Simulation summary

Crystal & Case & Theory & Remark & Result \\
\hline
aqueous reaction H8N4Si2 (SMILES N[Si]1(N)N[SiH2]N1) + H2O → Si(OH)(NH2)2(NHSiH2NH2) & pure water as a continuum only, non-dissociated solutes at 1 mol/L & PBE0-D3(BJ)/SMD//B3LYP-D4 & checked against only a few measurements & reaction Gibbs energy Δ_rG at 25 °C -86.2 kJ mol⁻¹ \\
otherwise clean Si(001) surface in its 2×1 reconstruction under −3.0% in-plane strain & reaction PH2* → PH* + H* (decomposition of an adsorbed fragment; the group's H moves to a surface Si atom that is two bonds from its site, and its P atom bonds to a surface Si atom that is two bonds from its site) at the two atoms of one dimer (Si-PH2 and Si-H), surface supercell of 2.22 nm² & rev-vdW-DF2//r2SCAN+rVV10 & not checked against measurements; a bare dimer is flat rather than buckled in some state & E_rxn -0.12 eV; best-site reaction energy to the product, among the sites sampled -0.63 eV \\
gaseous GeCl(OH)3 & name: chlorotrihydroxygermane & ωB97X-D3(BJ) & - & zero point energy (ZPE) 1.165 eV; lowest harmonic vibrational wavenumber 77 cm-1; harmonic wavenumber of the highest-frequency mode 3896 cm-1 \\
amorphous InGaZnO4 of low density (5.53 g/cm³) & O atom (bonded to 1 In, 1 Ga and 1 Zn; 2.63 Å from the defect) at an O vacancy holding one H (charge +1; as H on metal; the missing O was bonded to 2 In, 1 Ga and 1 Zn; nearest metals Ga at 1.8 Å, In at 2.2 Å, In at 2.6 Å, Zn at 3.6 Å and Zn at 3.7 Å) & DFT (r2SCAN) & such values missed their lab check; a learned potential made the glass; includes a lasting rearrangement of the glass & C_Q (e²qQ/h) of ¹⁷O 4.81 MHz; electric field gradient asymmetry parameter 0.31 \\
H2O2 on an a-Si3N4 slab with 4.3 NH2 and 4.3 NH per nm² & not dissociated, surface concentration 0.86E14 cm-2 & r2SCAN+rVV10 & one small patch, and a learned potential made the glass; the surface is metastable, as it has a lower form & adsorbate net charge from Bader analysis -0.11 e; shift in the local vacuum level above the surface upon adsorption 0.53 eV \\
(101)-oriented α-cristobalite SiO2 with a single-silanol surface concentration of 4.9 × 10¹⁴ cm⁻² & Zn atom (in C6H18HfN3OZn; bonded to O and N, and to 2 O of the surface) of the adsorbed product of the step Zn-O-H* + Hf(NMe2)4 → Zn-O-Hf(NMe2)3* + HNMe2 (earlier: ZnMe2 binds at O-H and loses Me as CH4, then H2O replaces the grafted group's Me with OH, releasing CH4), surface concentration Γ = 0.61 nm⁻² & r2SCAN on r2SCAN+rVV10 geometries & the product may have lower forms & ground-state Bader charge of Zn 1.28 e; q_Bader(Zn) with the core hole (hole charge included) 1.86 e; ΔN_Bader of the adsorbate (core-hole state minus ground state, overestimates charge transfer) 0.17 \\
a-HfO2 slab with 6.7 surface OH per nm² & reaction O-H* + HfI4 → O-HfI3* + HI, surface cell area 1.19 nm², p = 10 Pa & transition-state theory on HSE06-D3(BJ)//r2SCAN+rVV10 & r2SCAN+rVV10 missed its lab check on sticking probabilities; one patch of a glass that a learned potential made; with estimated vibrations & log10(r_net / s⁻¹) per site at 150 °C, competing reactions neglected 2.7; log10(r_net / s⁻¹) per site at 250 °C, competing reactions neglected 3.9; log10(r_net / s⁻¹) per site at 350 °C, competing reactions neglected 3.9; log10(r_net / s⁻¹) per site at 450 °C, competing reactions neglected 3.9 \\
aqueous reaction H6F2O4Si4 (SMILES F[Si]1(F)O[SiH2]O[SiH2]O[SiH2]O1) + H2O → SiF2(OH)(OSiH2OSiH2OSiH2OH) & pure water as a continuum only, non-dissociated solutes at 1 mol/L & LC-ωPBE-D3(BJ)/SMD//B3LYP-D4 & checked against only a few measurements & reaction Gibbs energy Δ_rG at 25 °C 27.9 kJ mol⁻¹ \\